- WCaSr2O6 [C2/m]: DFT-PBEsol polycrystalline transverse sound velocity 2.980 km/s, Debye temperature from elastic constants 414.9 K
- TiAg3LiSeS3 [R3m]: PBEsol+U polycrystalline transverse sound velocity 1.698 km/s, Debye temperature from elastic constants 199.8 K
- AlPO3Se [P1]: DFT-PBEsol polycrystalline transverse sound velocity 2.688 km/s, Debye temperature from elastic constants 336.1 K
- Ba4FeCoO6 [C2/m]: CHGNet 0.3.0 (machine-learned potential) polycrystalline transverse sound velocity 2.084 km/s, Debye temperature from elastic constants 263.9 K
- ordered Hf0.5Ti0.5SiO4 [I-4m2]: DFT (r2SCAN) polycrystalline transverse sound velocity 4.578 km/s, Debye temperature from elastic constants 700.5 K
- VCa3O4 [Cmmm]: DFT-PBEsol (remark: not the ground state) polycrystalline transverse sound velocity 4.679 km/s, Debye temperature from elastic constants 668.1 K
- ordered Sn0.25Ge0.125Si0.625 [P-42m]: HISS polycrystalline transverse sound velocity 3.798 km/s, Debye temperature from elastic constants 437.2 K
- Al4FeMn3Y2C2 [Fmmm]: PET-OMat-S (machine-learned potential) polycrystalline transverse sound velocity 4.345 km/s, Debye temperature from elastic constants 591.6 K
- WMo2Ta6Ti3 [Immm]: EAM (force field) polycrystalline transverse sound velocity 2.369 km/s, Debye temperature from elastic constants 306.1 K
- Sc2PS [P4/mmm]: DFT-PBEsol polycrystalline transverse sound velocity 4.515 km/s, Debye temperature from elastic constants 572.6 K
- Al3W8C [P422]: hybrid DFT (HSE06) polycrystalline transverse sound velocity 2.870 km/s, Debye temperature from elastic constants 393.4 K
- La4MgCa5 [P2/m]: DFT (r2SCAN) polycrystalline transverse sound velocity 1.629 km/s, Debye temperature from elastic constants 160.6 K
- ordered In0.25Al0.75As0.5Sb0.5 [R3m]: DFT-PBEsol polycrystalline transverse sound velocity 2.597 km/s, Debye temperature from elastic constants 286.0 K
- ordered Rb0.6Li0.4I [Immm]: DFT-PBEsol polycrystalline transverse sound velocity 1.350 km/s, Debye temperature from elastic constants 134.6 K
- InFe6Si [P4/mmm]: DFT (r2SCAN) (remark: doubtful: it relaxed to a cell whose proportions differ from the given one's by over 8%) polycrystalline transverse sound velocity 2.567 km/s, Debye temperature from elastic constants 368.9 K
- B2NP [P3m1]: GFN1-xTB (tight binding) polycrystalline transverse sound velocity 7.519 km/s, Debye temperature from elastic constants 1187 K
- Sc6SiGeC2 [Fm-3m]: SevenNet-0 (machine-learned potential) polycrystalline transverse sound velocity 3.041 km/s, Debye temperature from elastic constants 394.2 K
- Cs2Li4PSb [Pmm2]: HSEsol+SOC polycrystalline transverse sound velocity 1.858 km/s, Debye temperature from elastic constants 203.8 K
- PbSn7Ir4 [P-43m]: PET-MAD-S 1.6 (machine-learned potential) polycrystalline transverse sound velocity 1.711 km/s, Debye temperature from elastic constants 204.8 K
- Sn5InNi6 [R32]: MACE-MPA-0 (machine-learned potential) polycrystalline transverse sound velocity 2.143 km/s, Debye temperature from elastic constants 274.5 K
- ordered NaIn0.5Al0.5SeS [C2]: PET-OMAD-S (machine-learned potential) polycrystalline transverse sound velocity 1.567 km/s, Debye temperature from elastic constants 177.7 K
- ordered Ba0.25Sr0.75Te [Cmmm]: DFT-PBEsol polycrystalline transverse sound velocity 2.018 km/s, Debye temperature from elastic constants 199.4 K
- Ba2ZnNAs [P21/m]: DFT-PBEsol polycrystalline transverse sound velocity 2.070 km/s, Debye temperature from elastic constants 234.2 K
- ordered Ba0.25Sr0.5Ca0.25Se [P2/m]: DFT-PBEsol polycrystalline transverse sound velocity 2.454 km/s, Debye temperature from elastic constants 260.7 K
- ordered In0.2Ga0.8P0.6As0.4 [I-4m2]: hybrid DFT (HSE06) polycrystalline transverse sound velocity 3.158 km/s, Debye temperature from elastic constants 370.3 K
- FePtNi2N [P4/mmm]: DFT-PBEsol (remark: not the ground state) polycrystalline transverse sound velocity 2.683 km/s, Debye temperature from elastic constants 407.1 K
- Al4PAs3 [C2/m]: hybrid DFT (HSE06) polycrystalline transverse sound velocity 3.369 km/s, Debye temperature from elastic constants 430.3 K
- PbSi3Ge8 [P1]: DFT-PBEsol polycrystalline transverse sound velocity 2.911 km/s, Debye temperature from elastic constants 336.6 K
- BGe2P [I-42d]: DFT-PBEsol polycrystalline transverse sound velocity 4.203 km/s, Debye temperature from elastic constants 540.7 K
- Zr4CP3 [Pm-3m]: DFT-PBEsol polycrystalline transverse sound velocity 4.177 km/s, Debye temperature from elastic constants 539.1 K
- Ca2EuLa3Zn3In3 [Imm2]: PET-OMat-S (machine-learned potential) polycrystalline transverse sound velocity 1.849 km/s, Debye temperature from elastic constants 200.5 K
- CdTlNaTe2 [C2/m]: DFT (r2SCAN) polycrystalline transverse sound velocity 1.286 km/s, Debye temperature from elastic constants 131.9 K